DFT results

[BLYP] GaAl2 (P-3m1), +2.4% biaxial strain in the (0001) plane (remark: doubtful: the k-mesh, or the interpolation on it, may be too coarse): mean in-plane stress, positive in tension = 1.117 GPa